formula	case	theory	remark	effective correlation energy U (charge 0) [eV]	effective correlation energy U (charge -1) [eV]	effective correlation energy U (charge -2) [eV]
interstitial C near the interface of Al2O3 on 4H-SiC(0001)	4.0 Å into the amorphous Al2O3 from interface 2, the C face, (000-1), of 4H-SiC against Al2O3, bonded to 1 Al + 2 O at charge +2, bonded to 5 Al at charge -4	HISS	one site in one model; includes a wider rearrangement of the stack; not converged with the cell's size; its depth differs with its charge; the same calculation in HSE06 missed its lab check	2.38	-0.79	0.00